zinc-blende TaN [F-43m] by MACE-MPA-0 (machine-learned potential) -> energy relative to the WC type structure 239.7 meV/atom